Computed values

[r²SCAN] RbNaRhF6 in P312: bulk modulus = 25 GPa